First-principles data

With optB88-vdW, we obtain for La₂WS₆ in R3̄, no. 148 a lowest Γ-point phonon frequency excluding acoustic modes (imaginary reported as negative) of -159.0 cm⁻¹.
With DFT-PBEsol, we obtain for ordered Ge₀.₈₇₅Si₀.₁₂₅ in P3m1, no. 156 a lattice parameter a of 3.988 angstrom, a unit-cell edge length c of 13.09 angstrom, a D_calc of 4.942 g/cm^3 and an average nearest-neighbor distance of 2.434 angstrom.
With optB88-vdW, we obtain for ordered Si₀.₅Ge₀.₅ in Cm, no. 8 a harmonic average of the effective mass of holes over crystal directions of 0.128 mₑ.
Calculations on IrCuGa₆ in P6̄m2, no. 187 (4 GPa) with DFT-PBEsol yield an average volume per atom of 15.4 Å3/atom.
With WC, we obtain for FeAs (iron arsenide) in P6₃/mmc, no. 194 (remark: not the ground state) a mean density of states in a window of roughly ±0.2 eV centred on E_F of 0.867 states/eV per atom, an avg. Fermi velocity v_F of 3.374 10⁵ m/s, a spin polarization ratio near the Fermi energy of -31.24 % and a max. atomic spin moment m_s of 0.882 μB. Measurements on FeAs (MnP type, Pnma) find an ordered moment of 0.5 μB (for Fe, double-helical spin order).
With DFT-PBE, we obtain for BiRuO₃ in R3m, no. 160 (fixed BiFeO₃ cell) (remark: doubtful) a calculated VBM–CBM gap of 0.00 eV.
Calculations on Pb2SSe in Pmm2 (-0.5% uniaxial strain along [010]) with DFT-PBE yield a ΔE vs. the undeformed cell of 0.279 meV/atom and a uniaxial normal stress (compression negative) of -0.588 GPa.
Calculations on Mn₂Ni₄CdGa in R3̄m, no. 166 with MACE-MPA-0 (machine-learned potential) yield a polycrystalline shear modulus in the Voigt-Reuss-Hill approximation of 39.83 GPa, a VRH Young's modulus of 108.9 GPa, an elastic constant C11 of 247.0 GPa, an elastic constant C12 of 98.02 GPa, an elastic constant C13 of 84.01 GPa and an elastic constant C33 of 212.4 GPa.